DFT results

Calculations on BaGeF6 (space group R-3m) with r2SCAN meta-GGA yield an electron mass (in the ab plane) of 0.59 m_e and an electron mass (along c) of 0.60 m_e.